DFT results

r2SCAN meta-GGA predicts that AlBiSe in Pnma has a theoretical density of 6.027 g/cm^3, a mean nearest-neighbour (NN) spacing of 2.553 Å, an a-axis length of 16.42 Å, a cell length b of 4.008 Å, a c of 5.275 Å and a Se-site bond length averaged over the 3 nearest neighbours of 2.478 Å.

r²SCAN+rVV10 gives calcite-type FeBO3 (-2% uniaxial strain along [0001]) a magnetization M of 0.0 μB per atom.